Simulation summary

Task: estimate the rev-vdW-DF2 result for an ordered monolayer of the amine C6H7N (R-NH2 → RNH2*, R = phenyl) on unpassivated (110) face of rutile-structured GeO2 (3.74 molecules per nm², 2 per cell) (remark: sensitive to the slab's thickness; not every molecule is bonded to the surface).
Answer: mean number of bonds to the surface 0.5 per molecule and bond length from the molecule's N to the surface's Ge 2.10 Å

Task: estimate the r2SCAN ΔSCF on r2SCAN+rVV10 geometries result for an O atom (bonded to C, and to Al of the surface; accepting an H bond from O) of intact adsorbed acetylacetone (enol) on bare α-Al2O3(1-102) (coverage 0.82 per nm²) (remark: at best metastable, as a reacted form is lower).
Answer: core-level O 1s binding energy (from the vacuum level of the adsorbate-free surface, calibrated to one measured line) 538.28 eV, core-level O 1s binding-energy shift (relative to the substrate's own line) 2.26 eV, initial-state part of the O 1s shift (relative to the substrate's own line) 2.22 eV and final-state (screening) part of the O 1s shift (relative to the substrate's own line) 0.04 eV

Task: estimate the DFT-r2SCAN result for a Ga atom (bonded to 4 O; 3.39 Å from the defect) at interstitial H (charge -1; as a hydroxyl; nearest metals Ga at 2.5 Å, Ga at 2.6 Å, Ga at 2.8 Å, Ga at 3.0 Å and Ga at 3.2 Å) in indium gallium oxide (amorphous, 1 In per 5 Ga) (remark: such values missed their lab check; a learned potential made the glass; metals trap two of the electrons, and in HSE06 such forms are almost never as stable as charge +1; includes a lasting rearrangement of the glass).
Answer: quadrupole coupling C_Q of ⁷¹Ga -15.3 MHz and field-gradient asymmetry η 0.20

Task: estimate the HSE06 on r2SCAN geometries result for a Zn atom (bonded to 4 O at 1.92 to 2.02 Å) (the lower in coupling of 2 such) in amorphous In-Zn oxide (In:Zn = 1:5) (defect-free, quenched sample 5) (remark: such values missed their lab check; a learned potential made the glass).
Answer: quadrupole coupling C_Q of ⁶⁷Zn -18.6 MHz

Q: What does ωB97M-V/C-PCM//B3LYP-D4 give for the aqueous cleavage of the Ge-O bond of GeH2(GeH3)-OH (a cluster model of germanium) by OH⁻ (3 further explicit waters, etchant at 1 mol/L, associative path) (remark: this method missed its lab check; the change with temperature is unreliable)?
A: The log10 of the Eyring rate per bond in s⁻¹ (80 °C, 1 mol/L of etchant) is 6.1.

Task: estimate the r2SCAN+rVV10 result for the band of the torsion of CH3 bonded to N (mixed with the skeletal bend at Ir bonded to 9 Ir and N; skeletal bend at N bonded to two C and two Ir; one mode per cell) at the reacting site after the step SiMe3* → SiMe2* + Me* (earlier: SiMe3(NMe2) dissociates at its bond to NMe2) on clean (111) surface of iridium (1.0 nm² cell) (remark: not checked against measurements; the product may have lower forms).
Answer: infrared intensity (per cell, field normal to the surface) 0.0 km/mol

Q: What does RPBE give for the Ar–vacancy complex in cobalt [Fm-3m, No. 225] (ferromagnetic, Ar next to 12 Co)?
A: The vibrational energy ħω of Ar in the fixed host (lowest of three modes) is 16 meV, the vibrational energy ħω of Ar in the fixed host (middle of three modes) is 16 meV and the vibrational energy ħω of Ar in the fixed host (highest of three modes) is 16 meV.

Task: estimate the transition-state theory with Eckart tunneling on ωB97M-V//ωB97X-D3(BJ) result for the gas-phase protolysis B(CH3)2(NH2) + NH3 → B(CH3)(NH2)2 + CH4 (remark: this method missed its lab check on rates).
Answer: log10 of the rate constant in cm³ molecule⁻¹ s⁻¹ (100 °C, high-pressure limit) -36.6, log10 of the rate constant in cm³ molecule⁻¹ s⁻¹ (200 °C, high-pressure limit) -31.9, log10 of the rate constant in cm³ molecule⁻¹ s⁻¹ (300 °C, high-pressure limit) -28.6 and log10 of the rate constant in cm³ molecule⁻¹ s⁻¹ (400 °C, high-pressure limit) -26.2

Task: estimate the RPBE on rescaled rev-vdW-DF2 geometries result for inward migration of P at the C54-TiSi2(111) surface with Si termination (axes a < b < c, 1.5 P atoms/nm², from its most stable site on the surface to that up to 2.15 Å deep) (remark: not checked against measurements; the clean surface is partly reconstructed; the saddle leads to a state with a displaced host atom).
Answer: overall barrier (without zero-point energy) 2.84 eV

Task: estimate the DFT-PBEsol result for the band of the symmetric N-H stretch of hydrogen-bonded NH2 bonded to Si (mixed with the N-H stretch of weakly hydrogen-bonded NH bonded to two Si; one mode per cell) at the reacting site after the step N-H* + N-Hf(NH2)3* → (N)2Hf(NH2)2* + NH3 (earlier: HfCl4 binds at N-H and loses Cl as HCl, then NH3 replaces the grafted group's Cl with NH2, releasing HCl (three times)) on β-phase Si3N4 (0001) surface with areal densities of 6.0 NH2/nm² and 6.0 NH/nm² (1.5 nm² cell) (remark: the product may have lower forms).
Answer: mean length of the stretching bonds 1.032 Å

Task: estimate the r2SCAN+rVV10 result for one Zr atom on free-standing monolayer 1T-TiS2 with one S vacancy in the upper face (where it lands from below) (remark: the atom pulls one of the sheet's from its place).
Answer: Bader charge of Zr 1.67 e, shortest Zr-S distance 2.34 Å and shortest Zr-Ti distance 3.37 Å

Q: What does RPBE//rev-vdW-DF2 give for Ru(hfac)2(CO)2 adsorbed on Ru(0001) precovered with 3.8 NH per nm² (1.59 nm² cell, hfac: hexafluoroacetylacetonate) (remark: the same calculation in rev-vdW-DF2 missed its lab check on clean surfaces)?
A: The adsorption energy (negative if bound) is 0.99 eV and the change in adsorption energy from the clean surface (positive if weaker) is -0.04 eV.

Task: estimate the DFT-r2SCAN result for a Zn atom (with a share of the trapped electrons; neighbours O at 1.90, 2.02 and 2.09 Å; nearest metal Ga at 2.46 Å; 1.81 Å from the defect) at an O vacancy with one H 2.1 Å away (charge -1; as H on metal; the missing O was bonded to 1 Ga and 3 Zn; the metals nearest to the vacant site are Ga at 1.5 Å, Zn at 1.7 Å, Zn at 1.8 Å, Zn at 2.0 Å and Zn at 3.3 Å) in amorphous In-Ga-Zn oxide (In:Ga:Zn = 1:1:2) (remark: a learned potential made the glass; it may ionize in a larger cell; metals trap two of the electrons, and in HSE06 such forms are almost never as stable as charge +1).
Answer: gain of s electrons in the atom's sphere (relative to the same atom without the defect) 0.05

Q: What does DFT-r2SCAN give for the (Va_C + Si_C) complex in 4H-silicon carbide (4H polytype, charge +1, C1 symmetry, local vibrational mode: the highest of 2, in a phonon gap)?
A: The share of the mode's kinetic energy (on the defect's Si) is 0.43, the share of the mode's kinetic energy (on a Si 2.16 Å from the defect's Si, the higher in share of 2 such) is 0.24, the share of the mode's kinetic energy (on a Si 2.16 Å from the defect's Si, the lower in share of 2 such) is 0.16 and the angle of the motion from the c axis (for the defect's Si) is 27 degrees.

Task: estimate the LAK on r2SCAN geometries result for an O atom (bonded to 1 In and 3 Zn; 2.97 Å from the defect) at an O vacancy holding one H (charge +1; as H on metal; the missing O was bonded to 2 In and 2 Zn; nearest metals Zn at 1.8 Å, In at 2.2 Å, In at 2.2 Å, Zn at 2.9 Å and Zn at 3.5 Å) in amorphous indium gallium zinc oxide with an atomic ratio of In:Ga:Zn = 5:1:3 (remark: such values missed their lab check; a learned potential made the glass).
Answer: quadrupole coupling C_Q of ¹⁷O 3.25 MHz

Q: What does CCSD(T)//ωB97X-D3(BJ) give for the electron-induced dipolar dissociation of gaseous CrF5 into F⁻ and CrF4⁺ (remark: not checked against measurements; some of this molecule's thresholds have a large triples correction)?
A: The thermochemical threshold energy at 0 K is 9.86 eV.

Task: estimate the r2SCAN+rVV10 result for an Al atom (in CH4Al; bonded to H and C, and to 2 O of the surface) of the adsorbed product of the step O-AlMe(OiPr)* → O-AlHMe* + Me2C=O (earlier: AlMe2(OiPr) monomer binds at O-H and loses Me as CH4) on (101)-oriented α-cristobalite SiO2 with a single-silanol surface concentration of 4.9 × 10¹⁴ cm⁻² (coverage 0.61 per nm²) (remark: the product may have lower forms).
Answer: bond length Al-H 1.61 Å, bond length Al-C 1.94 Å, shortest bond length Al-O (to the surface) 1.74 Å, longest bond length Al-O (to the surface) 1.99 Å and height above the adsorbate-free surface's top heavy atom 0.9 Å

Q: What does HSE06 ΔSCF on r2SCAN+rVV10 geometries give for an O atom (in Cl2MoO2; bonded to Mo, and to Si of the surface) of reacted MoO2Cl2 (turned into BrCl2MoO2 (with Br from the slab, on Si)) on Si(100)-(2×1):Br with Br–Si–Si–Br dimers (coverage 0.85 per nm²) (remark: its lab check passed, but had no case like this; other products may be lower; less sure, as electrons probably drifted into a level that the hole pulls down)?
A: The core-level O 1s binding energy (from the vacuum level of the adsorbate-free surface, calibrated to one measured line) is 536.38 eV.

Task: estimate the DFT-PBEsol result for indium replacing tantalum at the pure edge (1/2)⟨111⟩ dislocation in tantalum [Im-3m, No. 229] (Burgers vector 1/2⟨111⟩, line along ⟨112⟩, glide plane (110), one defect per 8.0 Å of line).
Answer: distance from In to its nearest atom (in the bulk) 2.92 Å and Löwdin charge of In (in the bulk) -0.75 e

Q: What does rev-vdW-DF2//r2SCAN+rVV10 give for the etch step PF3(g) → F (on 1 Ni) + PF2 (on 1 O), which forms POF2, where the POF2 is held as an anion (PF3 breaking its P-F bond) on bare (100) facet of NiO (1.38 nm² cell) (remark: not checked against measurements; no Hubbard U)?
A: The activation barrier (from the start of the path) is 0.91 eV, the transition-state energy (relative to the separated reactants) is 0.05 eV, the reverse barrier (from an intermediate) is 0.45 eV and the overall barrier (largest rise from any state to a later one) is 0.91 eV.

Task: estimate the ωB97M-V/SMD//B3LYP-D4 result for the intermediate in the aqueous oxidation of the Si-Si bond of SiHF-Si on an edge of a ten-atom cage cut from silicon and capped with H, as on a (100) face (a cluster model of silicon) by H2SO5 (3 further explicit waters, etchant at 1 mol/L, its parts already together, multistep oxidation; at this point: adduct).
Answer: Si-Si Wiberg bond order (bond to the leaving group) 0.94, intrinsic atomic orbital charge on the central Si 0.78 e, intrinsic atomic orbital charge on the leaving Si 0.01 e and Si-O Wiberg bond order (new bond) 0.48

Task: estimate the r2SCAN on HSE06 geometries result for Ti on Hf's site next to interstitial H in HfZrO4 [Pc] (polar orthorhombic phase, Hf and Zr in alternate (001) planes, charge 0, spin 1/2, about C1 symmetry, nucleus: Hf with 7 O at 2.02 to 2.26 Å, 3.99 Å from the atom with the most spin) (remark: hardly checked against measurements for such a metal; the isotropic part lacks core polarization).
Answer: isotropic ¹⁷⁷Hf hyperfine coupling a 1.47 MHz and axial ¹⁷⁷Hf hyperfine coupling b (A∥ = a + 2b) 0.13 MHz

Task: estimate the harmonic transition-state theory on r2SCAN+rVV10//rev-vdW-DF2 result for the reaction NiCl2* + H* → NiCl* + HCl* on Ni/Si-terminated NiSi(111) precovered with 2.6 H per nm² (1.16 nm² cell) (remark: the same calculation in rev-vdW-DF2 missed its lab check on clean surfaces' barriers; the layer rearranges into a higher form than its reference, and a lower one may exist; the barrier may be too low, as DFT didn't follow the whole path).
Answer: log10 of the backward rate constant in s⁻¹ (300 °C, per site at unit coverages) 11.2

Q: What does r2SCAN molecular dynamics give for the recoil ejection of Zr from the surface of bare monoclinic ZrO2(-111) (kick along the outward normal to the Zr atom, which has 6 Zr-O bonds to the surface and lies 0.90 Å below the highest atom, 1.33 nm² cell at 0 K) (remark: not checked against measurements; the free atom's calculated spin isn't the real one's)?
A: The outward kinetic energy left to the ZrO2 once it has escaped (estimated after a recoil of 18.23 eV) is 0.41 eV, the outward kinetic energy left to the ZrO2 once it has escaped (estimated after a recoil of 21.85 eV) is 2.54 eV, the outward kinetic energy left to the ZrO2 once it has escaped (estimated after a recoil of 26.38 eV) is 5.16 eV and the outward kinetic energy left to the ZrO once it has escaped (estimated after a recoil of 33.33 eV) is 8.44 eV.